With ωB97M-V//r2SCAN+rVV10, we obtain for the reaction N-H* + Ru(acac)2(CO)2 → N-Ru(acac)(CO)2* + Hacac (Ru(acac)2(CO)2 = bis(acetylacetonato)dicarbonylruthenium) on amorphous Si3N4 surface with 4.3 NH2 nm⁻² and 4.3 NH nm⁻² (slab cell with a surface area of 2.33 nm²) (remark: r2SCAN+rVV10 missed its lab check on barriers; its edge-sharing tetrahedra may be unusually reactive; one patch of a glass that a learned potential made; the saddle may be that of another motion; the slab has a lower form) an activation barrier (from the adsorbed state) of 1.43 eV and a transition-state energy (relative to the separated reactants) of 0.25 eV.
With transition-state theory on optB88-vdW//r2SCAN+rVV10, we obtain for the reaction Si(nPr)Cl3 → Si(nPr)Cl2* + Cl* (Si(nPr)Cl3 = trichloro(propyl)silane) on amorphous HfO2 with 6.7 OH per nm² (1.19 nm² cell, gas at 10 Pa) (remark: r2SCAN+rVV10 missed its lab check on sticking probabilities; a lower path may exist; includes a rearrangement of the surface; one patch of a glass that a learned potential made; other bonds change too; the product can fall back, so it assumes a further step that takes 1 s; with estimated vibrations) a log10 of the net rate per site in s⁻¹, ignoring competing reactions (150 °C) of 3.1, a log10 of the net rate per site in s⁻¹, ignoring competing reactions (250 °C) of 0.6, a log10 of the net rate per site in s⁻¹, ignoring competing reactions (350 °C) of -1.9 and a log10 of the net rate per site in s⁻¹, ignoring competing reactions (450 °C) of -3.7.
With rev-vdW-DF2//r2SCAN+rVV10, we obtain for the reaction Si(NCO)4 → SiC4N4O4(CH3)* (in which the surface's Si-C bond parts, with what it took from the surface in brackets) on methylated amorphous SiO2 with 2.8 × 10¹⁴ Si-CH3/cm² and 1.4 × 10¹⁴ OH/cm² (SiOCH model) (slab cell with a surface area of 1.45 nm²) (remark: r2SCAN+rVV10 missed its lab check on barriers; one patch of a glass that a learned potential made; the slab may have a lower form) an activation barrier (from the adsorbed state) of 2.61 eV and a transition-state energy (relative to the separated reactants) of 1.90 eV.
Calculations on the reaction TiBr4 → TiBr3* + Br* at a full inhibitor layer of aniline (bound by aniline → C6H6N* + ½ H2; 1.9 per nm²) on clean Ru(0001) surface (1.57 nm² surface unit cell, gas-phase pressure of 10 Pa) with transition-state theory on optB88-vdW//r2SCAN+rVV10 (remark: not checked against measurements; from a constrained structure, not a true saddle; with estimated vibrations) yield a log10 of the reverse rate constant in s⁻¹ (400 °C) of 11.7 and a log10 of the reaction probability per collision (400 °C) of 0.0.
Calculations on the reaction SiH3(NSi2H6) → SiH3* + NSi2H6* at a full inhibitor layer of aniline (bound by aniline → C6H6N* + ½ H2; 2.7 per nm²) on clean W(110) surface (slab cell with a surface area of 1.48 nm²) with rev-vdW-DF2//r2SCAN+rVV10 (remark: not checked against measurements; an unconfirmed saddle; other bonds change too; the true top may be higher) yield a transition-state energy (relative to the separated reactants) of -0.80 eV and a shift of the transition-state energy by the inhibitor (inhibited less uninhibited surface, each at its best site) of 4.65 eV.
Calculations on the reaction CoCp(CO)2 → Co(C5H5)(CO)* + CO (CoCp(CO)2 = dicarbonyl(cyclopentadienyl)cobalt) on TiN(111) with θ(O) = 1 at the next N sites and θ(H) = 1/3 on top of the O (slab cell with a surface area of 0.93 nm²) with rev-vdW-DF2//r2SCAN+rVV10 (remark: r2SCAN+rVV10 missed its lab check on barriers; a lower path may exist; a structure isn't fully relaxed) yield an activation barrier (from the adsorbed state) of 1.98 eV and a transition-state energy (relative to the separated reactants) of 1.14 eV.
Calculations on MoCl5 adsorbed on a full inhibitor layer of trimethoxy(propyl)silane (bound by Si(nPr)(OMe)3 + H* → SiC5H13O2* + CH4O; 1.6 per nm²) on amorphous Ta2O5 with 4.7 OH per nm² (1.27 nm² cell) with transition-state theory on optB88-vdW//r2SCAN+rVV10 (remark: not checked against measurements; one patch of a glass that a learned potential made; the slab has a lower form; with estimated vibrations) yield a Arrhenius activation energy of molecular desorption (400 °C) of 1.26 eV, a log10 of the rate constant of molecular desorption in s⁻¹ (250 °C) of 5.4, a log10 of the rate constant of molecular desorption in s⁻¹ (400 °C) of 8.2 and a log10 of the rate constant of molecular desorption in s⁻¹ (550 °C) of 9.9.
With RPBE//r2SCAN+rVV10, we obtain for the reaction HfCpCl3 → C5H4Cl3Hf* + H* (by C-H scission, with the H going to the surface's N; HfCpCl3 = trichloro(cyclopentadienyl)hafnium) on bare cubic TaN(100), distorted (slab cell with a surface area of 1.54 nm²) (remark: not checked against measurements; a structure isn't fully relaxed; its electronic state is in doubt; the ideal slab's distortion is peculiar to this cell) a reaction energy (from the separated reactants to the adsorbed products, with the surface annealed) of -0.20 eV.
Calculations on the reaction Mo(CO)6 → Mo(CO)5* + CO* at a full inhibitor layer of 3-hexyne (bound by hexyne → C6H9* + ½ H2; 3.3 per nm²) on clean Mo(110) surface (slab cell with a surface area of 1.54 nm²) with r2SCAN+rVV10 (remark: not checked against measurements; an unconfirmed saddle) yield a transition-state energy (relative to the separated reactants) of 1.25 eV, an activation barrier (from the adsorbed state) of 1.73 eV and a shift of the transition-state energy by the inhibitor (inhibited less uninhibited surface, each at its best site) of 6.57 eV.
With transition-state theory on r2SCAN+rVV10, we obtain for the reaction O-H* + Ru(tmm)(CO)3 → O-Ru(CO)3(tmm·H)* (Ru(tmm)(CO)3 = tricarbonyl(trimethylenemethane)ruthenium) at a full inhibitor layer of 3-hexyne (bound by hexyne + H* → C6H11*; 2.8 per nm²), less one molecule per cell, on Co native oxide surface model: wurtzite CoO(0001), 5.7 OH/nm², all bridging (1.40 nm² surface unit cell, gas-phase pressure of 10 Pa) (remark: not checked against measurements; with estimated vibrations) a log10 of the prefactor of the reaction from the adsorbed state in s⁻¹ (250 °C) of 12.9 and a log10 of the rate constant of the reaction from the adsorbed state in s⁻¹ (250 °C) of 0.6.
Calculations on the reaction Ru(PhEt)(Et-chd) → C16H21Ru* + H* (by C-H scission; Ru(PhEt)(Et-chd) = (1-ethyl-1,4-cyclohexadiene)(ethylbenzene)ruthenium) on OH-terminated a-MoO3 (4.1 OH/nm²) as a model for molybdenum native oxide (1.46 nm² surface unit cell, gas-phase pressure of 10 Pa) with transition-state theory on r2SCAN+rVV10 (remark: this method missed its lab check on sticking probabilities; a lower path may exist; an upper limit; from a constrained structure, not a true saddle; its electronic state is in doubt; one patch of a glass that a learned potential made; with estimated vibrations) yield a log10 of the prefactor of the reaction from the adsorbed state in s⁻¹ (250 °C) of 13.1 and a log10 of the rate constant of the reaction from the adsorbed state in s⁻¹ (250 °C) of -2.9.
Calculations on the reaction Ru(PhEt)(Et-chd) → Ru(Et-chd)* + PhEt* (Ru(PhEt)(Et-chd) = (1-ethyl-1,4-cyclohexadiene)(ethylbenzene)ruthenium) at a full inhibitor layer of butanethiol (bound by BuSH → C4H9S* + ½ H2; 6.1 per nm²) on bare Cu(111) (1.48 nm² cell, gas at 10 Pa) with transition-state theory on optB88-vdW//r2SCAN+rVV10 (remark: not checked against measurements; a surface atom is drawn up, over an unknown barrier; from a constrained structure, not a true saddle; its electronic state is in doubt; the top may be a constrained point on the way into the layer; with estimated vibrations) yield a Arrhenius activation energy of the reaction from the adsorbed state (250 °C) of 3.48 eV, a log10 of the rate constant of the reaction from the adsorbed state in s⁻¹ (250 °C) of -17.7 and a log10 of the reaction probability per collision (250 °C) of -29.6.
With transition-state theory on HSE06-D3(BJ)//r2SCAN+rVV10 (no better than guessing on published processes), we obtain for the initial uptake of (tert-butyl)phosphine with no inhibitor on (2×1)-reconstructed Ge(100) with each dimer atom capped by a single H compared with amorphous SiO2 bearing 4.1 OH/nm² (under 10 Pa of precursor) (remark: r2SCAN+rVV10 missed its lab check on sticking probabilities; first steps on ideal surfaces, not a film's selectivity; one patch of a glass that a learned potential made; the limits are for a further step that takes 1 s or no time; the slab has a lower form; this approach missed its lab check on selectivity; uptake on SiO2 may be too low) a lower limit of log10 of the uptake rate on H-terminated Ge over that on SiO2 (400 °C) of 3.8, a lower limit of log10 of the uptake rate on H-terminated Ge over that on SiO2 (500 °C) of 2.5, a lower limit of log10 of the uptake rate on H-terminated Ge over that on SiO2 (600 °C) of 2.4, a upper limit of log10 of the uptake rate on H-terminated Ge over that on SiO2 (400 °C) of 10.9, a upper limit of log10 of the uptake rate on H-terminated Ge over that on SiO2 (500 °C) of 9.6 and a upper limit of log10 of the uptake rate on H-terminated Ge over that on SiO2 (600 °C) of 8.7.
Calculations on MoO2Cl2 adsorbed on a full inhibitor layer of butanethiol (bound by BuSH → C4H9S* + H*; 3.6 per nm²), less one molecule per cell, on bare Si-Co-Si-terminated CoSi2(111) surface (slab cell with a surface area of 1.10 nm²) with rev-vdW-DF2//r2SCAN+rVV10 (remark: not checked against measurements) yield a molecular adsorption energy (negative if bound) of -1.97 eV.
With transition-state theory on r2SCAN+rVV10, we obtain for the reaction O-H* + Hf(NMe2)4 → O-Hf(NMe2)3* + HNMe2 (Hf(NMe2)4 = tetrakis(dimethylamido)hafnium) at a full inhibitor layer of bis(dimethylamino)dimethylsilane (bound by SiMe2(NMe2)2 + H* → SiC4H12N* + C2H7N; 1.9 per nm²) on disordered RuO2 layer on Ru(0001), with 3.8 OH per nm² (a model of ruthenium's native oxide) (1.57 nm² surface unit cell, gas-phase pressure of 10 Pa) (remark: not checked against measurements; from a constrained structure, not a true saddle; one patch of a glass that a learned potential made; the top may be a constrained point on the way into the layer; with estimated vibrations) a Arrhenius activation energy of the reaction from the adsorbed state (250 °C) of 0.76 eV, a log10 of the prefactor of the reaction from the adsorbed state in s⁻¹ (250 °C) of 13.1, a log10 of the rate constant of the reaction from the adsorbed state in s⁻¹ (250 °C) of 5.8, a log10 of the reverse rate constant in s⁻¹ (250 °C) of 3.0 and a log10 of the reaction probability per collision (250 °C) of -6.5.
Calculations on the reaction O-[C5H10F3Si]* + MoO2Cl2 → O-MoO2Cl* + [C5H10F3Si]Cl at a full inhibitor layer of (dimethylamino)dimethyl(3,3,3-trifluoropropyl)silane (bound by SiMe2(C2H4CF3)(NMe2) + H* → SiC5H10F3* + C2H7N; 1.8 per nm²), less one molecule per cell, on a-Al2O3 with an OH site density of 7.2 sites/nm² (slab cell with a surface area of 1.11 nm²) with r2SCAN+rVV10 (remark: one patch of a glass that a learned potential made; the slab has a lower form) yield a reacting Si-Cl distance at the transition state of 2.42 Å, a reacting Mo-O distance at the transition state of 1.99 Å, a reacting Si-O distance at the transition state of 1.99 Å and a reacting Mo-Cl distance at the transition state of 2.47 Å.